DFT results

We ran DFT-HSE06 on V_O + 2 Cl near the a-HfO2/a-In2O3 interface (0.6 Å into the a-In2O3 from interface 1) (remark: one site in one model; this method missed its lab check) and found that its a_iso (17O, atom with the most spin, q = +1) is -52.5 MHz.
When a Ga vacancy with added 3 H near the interface of amorphous SiO2 on amorphous InGaZnO4 (model 2) (2.4 Å into the amorphous InGaZnO4 from interface 1) is calculated with DFT-HSE06 (remark: one site in one model; this method missed its lab check), the a_iso (17O, atom with the most spin, q = +3) is -47.0 MHz.